Task: estimate the PBE0-D3(BJ)/SMD//B3LYP-D4 with no outer waters result for ligand substitution in aqueous medium ([Zr(OH)₄(H₂O)₂] + C₃H₇NO₃ ⇄ [Zr(C₃H₆NO₃)(OH)₃(H₂O)] + 2 H₂O) (ligand, in any protonation state: L-serinate) (remark: not checked against measurements, and ωB97M-V/SMD's mean absolute error on binding constants is 9.3 log units).
Answer: log_10 K (25 °C) 7.0

Q: What does HSE06 on r²SCAN geometries give for an O atom (bonded to 4 In; 3.43 Å from the defect) at interstitial H (charge +1; as a hydroxyl; nearest metals In at 2.7 Å, In at 2.7 Å, In at 2.7 Å, In at 3.2 Å and In at 3.8 Å) in glassy In₂O₃ (remark: such values missed their lab check; a learned potential made the glass; the structure isn't a minimum in HSE06)?
A: The NQCC C_Q for ¹⁷O is 2.89 MHz.

Q: What does DFT (PBEsol) give for the band of the torsion of OH bonded to Si (mixed with the motion of the slab's own bonds; skeletal bend at Si bonded to four O; one mode per cell) at the reacting site before the step O-H* + (O)2Hf(NEtMe)2* → (O)3Hf(NEtMe)* + HNEtMe (earlier: Hf(NEtMe)4 binds at O-H and loses NEtMe as HNEtMe, then the grafted group loses NEtMe as HNEtMe to another O-H) on amorphous SiO2 with 4.1 OH per nm² (1.5 nm² cell) (remark: such values missed their lab check in r2SCAN+rVV10; one small patch, and a learned potential made the glass; less sure, as it couples to atoms that were held)?
A: The harmonic vibrational wavenumber ν̃ is 811 cm-1.

Task: estimate the DFT (PBEsol) result for the band of the symmetric N-C stretch of CH3 bonded to N (one mode per cell) at the reacting site before the step O-H* + O-SiMe2(NMe2)* → (O)2SiMe2* + HNMe2 (earlier: SiMe2(NMe2)2 binds at O-H and loses NMe2 as HNMe2) on amorphous InGaZnO₄ surface with 6.9 OH groups per nm² (computational cell 1.2 nm² in area) (remark: such values missed their lab check in r2SCAN+rVV10; one small patch, and a learned potential made the glass).
Answer: harmonic vibrational wavenumber ν̃ 932 cm-1

Q: What does LAK on r²SCAN geometries give for an O atom (bonded to 2 In and 1 Ga at 1.83 to 2.19 Å) in amorphous InGaZnO_x (In/Ga/Zn molar ratio 2/3/1) (defect-free, melt-quenched sample 6) (remark: such values missed their lab check; a learned potential made the glass)?
A: The NQCC C_Q for ¹⁷O is 5.08 MHz.

Q: What does RPBE//rev-vdW-DF2 give for dmap adsorbed on Ni/Si-terminated NiSi(111) precovered with 13.0 Si per nm² (1.54 nm² cell, dmap: 1-dimethylamino-2-propoxide) (remark: the same calculation in rev-vdW-DF2 missed its lab check on clean surfaces; the search may have missed a lower arrangement of the layer; the clean surface's cell may differ in width)?
A: The ΔE_ads relative to the clean surface (positive = weaker adsorption) is 0.34 eV.

Task: estimate the ωB97M-V//ωB97X-D3(BJ) result for gaseous SbCl2(OtBu) (name: (tert-butoxo)dichloroantimony) (remark: the ion is at best metastable).
Answer: energy of the optimised cation relative to the vertically ionised molecule -0.71 eV

Task: estimate the r²SCAN on HSE06 geometries result for a defect pair of a Nb dopant on a Zr site and a Cl dopant on an O site in monoclinic zirconia (charge +1, spin 1/2, on the O site with 3 Zr at a mean 2.09 Å, about C1 symmetry, nucleus: Nb with 6 O at 2.03 to 2.20 Å and 1 Cl at 2.37 Å, part of the defect and with the most spin).
Answer: Voronoi atomic spin population ρ 0.704 electrons

Q: What does r²SCAN+rVV10//rev-vdW-DF2 give for the reaction RuCl4* → RuCl3* + Cl* on Ru/Si-terminated CsCl-type RuSi(110) precovered with 6.2 Cl per nm² (0.97 nm² cell) (remark: the same calculation in rev-vdW-DF2 missed its lab check on clean surfaces' barriers; the surface itself rearranges; the layer rearranges into a higher form than its reference, and a lower one may exist; an adsorbed state may be short-lived; the saddle has no imaginary mode on a rigid slab; the search may have missed a lower arrangement of the layer; may be bound too weakly, as this method favours another spin)?
A: The activation energy (Ea) relative to the adsorbed reactant state is 0.18 eV.

Task: estimate the rev-vdW-DF2 on r²SCAN+rVV10 geometries result for the reaction Si-H + HBr → Si-Br + H2 of one molecule with one Si-H bond in Si-rich a-SiN:H with 13 at.% H (Si₅₂N₅₆H₁₆ model) (at one 1.5 Å bond picked for a low transition state and for a low product, with the attacked Si bonded to 1 H, 2 N and 1 Si, and the leaving H to 1 Si) (remark: not checked against measurements; the glass is a bond-switching model).
Answer: relative energy ΔE of the reactant complex (free gas + empty glass = 0) -0.29 eV

Task: estimate the optB88-vdW//rev-vdW-DF2 result for BH₂OC(CF₃)(CHC(CF₃)(O)) adsorbed on the Ir(111) surface (remark: the same calculation in rev-vdW-DF2 missed its lab check; a bond is so stretched that an adsorbate may be little more than its pieces; a lower, chelated state may have been missed; some starts fell apart, so it may be short-lived).
Answer: adsorbate binding energy (negative = attractive) -2.15 eV

Task: estimate the ωB97X-D3(BJ) result for the product complex of the gas-phase ligand exchange Ta(CH3)Cl4 + Al(CH3)3 → Ta(CH3)2Cl3 + Al(CH3)2Cl (singlet).
Answer: entropy change from the isolated reactants at 298 K and 1 bar -173.4 J/(mol K), Cl–Al distance for the extra bond between the two reactants 2.32 Å, Mayer bond order of the additional Cl–Al bond between the two reactants 0.56 and sum of Hirshfeld charges on the atoms of the first reactant 0.05 e

Q: What does r²SCAN ΔSCF on r²SCAN+rVV10 geometries give for a C atom (in C2H6Al; bonded to 3 H and Al; C-Al 2.00 Å) of the adsorbed product of the step O-H* + AlMe3 → O-AlMe2* + CH4 on hydroxylated β-Ga₂O₃(010) surface with 5.8 terminal and 5.8 bridging OH groups per nm² (at a coverage of 0.73/nm²) (remark: not checked against measurements; the product may have lower forms)?
A: The ΔEB(C 1s) relative to gaseous Me3Al (reference C bound to 3 H and Al) is -1.82 eV, the initial-state C 1s binding-energy shift vs. C bound to 3 H and Al in gas-phase trimethylaluminum is -0.87 eV and the final-state effect on the carbon 1s binding-energy shift relative to carbon bonded to 3 H and Al in gas-phase TMA is -0.95 eV.

Q: What does DFT (r2SCAN) give for a Ga atom (with a share of the trapped electrons; neighbours O at 1.87, 1.97 and 1.99 Å; nearest metal Ga at 2.67 Å; 1.71 Å from the defect) at an O vacancy (charge 0; the missing O was bonded to 3 Ga; nearest metals Ga at 1.6 Å, Ga at 1.7 Å, Ga at 2.3 Å, Ga at 2.9 Å and Ga at 3.1 Å) in amorphous In-Ga-O with In:Ga = 1:2 (remark: a learned potential made the glass)?
A: The change in atomic-sphere s occupancy Δns (same atom, with the defect minus without) is 0.09.

Q: What does LAK on r²SCAN geometries give for a Zn atom (bonded to 4 O; 3.77 Å from the defect) at interstitial H (charge +1; as a hydroxyl; nearest metals Zn at 2.3 Å, Ga at 2.5 Å, Ga at 2.6 Å, In at 2.6 Å and In at 2.9 Å) in amorphous InGaZnO_x (In/Ga/Zn molar ratio 2/1/3) (remark: such values missed their lab check; a learned potential made the glass)?
A: The nuclear quadrupole coupling constant C_Q of ⁶⁷Zn is 21.2 MHz.

Q: What does DLPNO-CCSD(T)/CBS//B3LYP-D4 plus ωB97M-V/SMD solvation give for the aqueous oxidation of the Si-H bond of Si(SiH3)3-H (a cluster model of silicon) by HOCl (3 further explicit waters, etchant at 1 mol/L, one-step oxidation) (remark: this method missed its lab check; another saddle is lower in this method; only the oxidant's O transfer was searched, and its Cl transfer may be much faster)?
A: The decadic logarithm of the Eyring–Polanyi rate per bond in s⁻¹ at 25 °C with etchant at 1 mol dm⁻³ is -11.3.

Task: estimate the DFT (r2SCAN) result for a Rh dopant on a N site in tantalum nitride (TaN) (P6̄2m, no. 189).
Answer: Bader charge on Rh -1.22 e, atomic magnetic moment of rhodium 0 μ_B, relaxation volume 14.7 Å³, shortest Rh-Ta interatomic distance 2.25 Å and shortest Rh-N interatomic distance 2.79 Å

Task: estimate the RPBE on r²SCAN+rVV10 geometries result for an orthorhombic (Pca2_1) ZrO₂(001) ferroelectric capacitor with Ti-terminated TiN(111) electrodes at zero bias (8 cation planes thick, rock-salt TiN strained to fit the film, abrupt single-domain model, polarization counted from cubic fluorite, with 1/2 F added for each outermost cation at its top interface) (remark: not checked against measurements).
Answer: Eup − E_down per unit area -0.22 J m⁻²

Q: What does optB88-vdW//rev-vdW-DF2 give for N₂O adsorbed on Rh(111) precovered with 1.3 hfac per nm² (1.57 nm² cell, hfac: hexafluoroacetylacetonate) (remark: the same calculation in rev-vdW-DF2 missed its lab check on clean surfaces; the clean surface's cell may differ in width)?
A: The ΔE_ads relative to the clean surface (positive = weaker adsorption) is 0.00 eV.

Task: estimate the hybrid DFT (HSE06) result for a Ga dopant on an Al site in rhombohedral lanthanum aluminate (R3̄c, no. 167) (remark: this charge state isn't settled).
Answer: r_min(Ga–O), charge state q = +2 1.81 Å, displacement of Ga from the lattice site in charge state +2 0.28 Å, r_min(Ga–O), charge state q = 0 1.95 Å and displacement of Ga from the lattice site in charge state 0 0.00 Å

Q: What does BEEF-vdW on rev-vdW-DF2 geometries give for an ordered monolayer of C6H6O (R-OH → RO* + H*, R = phenyl, H* on a surface anion) on bare (001) surface of the monoclinic polymorph of WO₃ (3.69 molecules/nm², 2 per cell) (remark: this kind of calculation missed its lab check; such changes were mostly too negative; protons moved, so the layer isn't quite the equation's product)?
A: The work function shift ΔΦ on coating (vacuum-level step, excluding band bending) is -1.26 eV.

Task: estimate the r²SCAN+rVV10 result for initially bare GaN(10-10), after replacing 3.0 N per nm² by 3 F each (0.99 nm² cell) (remark: from a provisional projection).
Answer: F-Ga ICOHP (avg.), added F attached to 1 Ga -7.57 eV and average covalent bond order ICOBI between F and Ga for newly added F bonded to 1 Ga 0.73

Task: estimate the ωB97X-D3(BJ) result for the gas-phase formation of Nb(PH₂)F₄ and HF from NbF₅ and PH₃ by protonolysis.
Answer: d(Nb-F) for the reacting bond of reactant 1 1.87 Å, MBO of the reacting Nb–F bond in reactant 1 0.93, Hirshfeld atomic charge on niobium in reactant 1 1.16 e, separation between the H and P atoms of the second reactant's reacting bond 1.42 Å and H–P Mayer bond order in the second reactant (reacting bond) 0.98

Q: What does rev-vdW-DF2 on r²SCAN+rVV10 geometries give for the reaction La-O + CH3OH → La-OCH3 + H-O of one molecule with one La-O bond in amorphous La2Si2O7 (at one 2.16 Å bond picked for a low transition state and for a low product, with the attacked La bonded to 6 O, and the leaving O to 3 La at angles of 127° and 138° to the bond) (remark: barely checked against measurements; a learned potential made the glass; other bonds change too; probably about 0.2 eV too low, to judge by coupled cluster on molecules; the search is unsure in glasses with a metal; the attacked bond doesn't fully break)?
A: The transition-state energy relative to the gas-phase molecule and pristine glass is -0.14 eV.

Q: What does rev-vdW-DF2 give for the reaction Al(CH3)2* + CuCl* → Al(CH3)2Cl* + Cu* on Al/Cu-terminated θ-CuAl2(101) (remark: this method puts whole depositions too far uphill)?
A: The energy of reaction with all species adsorbed separately is -0.27 eV.

Q: What does DFT-LDA give for polar orthorhombic (Pca21) ZrO₂ with V on 3.12% of the cation sites and N on 1.56% of the anion sites (0 GPa, Zr₃₁VO₆₃N quasirandom supercell, single configuration) (remark: not checked against measurements)?
A: The calculated energy band gap (counting any defect levels) is 2.08 eV.

Task: estimate the DD-r²SCAN result for Rh on Hf's site in HfZrO4 (Pc) (net spin 1 μB at charge -4 and 0 μB at charge -5, in a metastable form at charge -4) (remark: it has rearranged away from the named sites; one charge is never the lowest (negative U)).
Answer: (5-/4-) level relative to the valence band maximum 5.06 eV and (5-/4-) level's depth below the conduction band minimum 1.27 eV

Task: estimate the DFT (r2SCAN) result for cubic rocksalt (B1) AlN with indium and gadolinium substituting 12.5% and 12.5% of the cations, respectively (0 GPa, Al₃₆In₆Gd₆N₄₈ quasirandom supercell, single configuration) (remark: not checked against measurements).
Answer: a-axis lattice constant 4.309 Å

Task: estimate the DFT (r2SCAN) result for a Ga atom (bonded to 4 O; 3.33 Å from the defect) at interstitial H (charge -1; as a hydroxyl; nearest metals Zn at 2.4 Å, Zn at 2.6 Å, Zn at 2.6 Å, Zn at 2.6 Å and Zn at 2.7 Å) in amorphous Ga-Zn-O with Ga:Zn = 1:2 (remark: not checked against measurements; a learned potential made the glass; metals trap two of the electrons, and in HSE06 such forms are almost never as stable as charge +1; includes a lasting rearrangement of the glass; without the cell's charged background, about 0.2 eV higher per unit of positive charge; with the core hole its sign may differ).
Answer: Ga 1s binding energy shift without final-state effects, relative to the Ga average in the defect-free film 0.17 eV and initial-state Ga 1s core-level binding energy shift relative to the same atom in the defect-free structure -0.06 eV

Q: What does DFT (PBEsol) give for S diffusion along the [11̄00] symmetric tilt boundary with a (112̄1) boundary plane in hcp Ru (remark: the same calculation in r2SCAN missed its lab check)?
A: The energy of S in the substitutional position above its ground-state configuration there is 0.00 eV, the energy of the S–vacancy complex on Ru sites above the most stable S configuration there is 1.48 eV and the energy penalty for S as an interstitial or interstitialcy relative to its most stable state there is 2.31 eV.

Task: estimate the optB88-vdW//rev-vdW-DF2 result for the reaction Ni(CH2CHCH2)2* → Ni(CH2CHCH2)* + CH2CHCH2* on Al/Ni-terminated NiAl(110) precovered with 22.4 Ni per nm² (0.94 nm² cell) (remark: the same calculation in rev-vdW-DF2 missed its lab check on clean surfaces' barriers; the surface itself rearranges; the layer rearranges into a higher form than its reference, and a lower one may exist; an adsorbed state may be short-lived; the barrier may be too high, as the path starts above the reactants' lowest state; the saddle has no imaginary mode on a rigid slab; the saddle is mainly another motion than the bond's breaking).
Answer: activation energy (Ea) relative to the adsorbed reactant state 0.40 eV

Q: What does hybrid DFT (HSE06) give for a defect pair of an Y vacancy defect and a Hf dopant on an Y site in cubic yttrium oxide (at the lowest point of the migration energy curve) (remark: a rival form or path lies close; not checked against measurements)?
A: The charge-state -2 relaxation volume, Fermi level pinned to the valence band edge is 2.9 Å³ and the trace of the relaxation volume tensor for q = -2, EF at the CBM is -6.4 Å³.